ordered SnS₀.₂Se₀.₄Te₀.₄ (space group R3̄m, #166) by r2SCAN -> formation enthalpy -0.34 eV per atom
Zr₂N (zirconium nitride) (space group Pnnm, #58) by SevenNet-0 (machine-learned potential) -> formation enthalpy -1.25 eV per atom
La4RuCu (space group Cmmm) by mBEEF (remark: doubtful: it includes the strain energy of another functional's geometry) -> formation enthalpy -0.17 eV per atom
Ge₇S₂SeTe₄ (space group R3m, #160) by vdW-DF3-opt1 -> formation enthalpy -0.18 eV per atom